Calculated properties

We ran RPBE ΔSCF on r2SCAN+rVV10 geometries on a surface Ru atom (bonded to 9 Ru, and to N of the adsorbate; 1.1 Å below the adsorbate-free surface's top heavy atom; one of 2 alike) beside intact adsorbed Mo(NMe2)4 on Ru(0001)-p(2×2)-O (θ = 1/4, hcp sites) (surface coverage 0.99 nm⁻²) (remark: its lab check passed, but had no case like this; partly dissociated, with a bond stretched by over 18%) and found that its core-level Ru 3d5/2 binding energy (from the Fermi level, calibrated to one measured line) is 279.70 eV and its core-level Ru 3d5/2 binding-energy shift (relative to the substrate's own line) is -0.30 eV.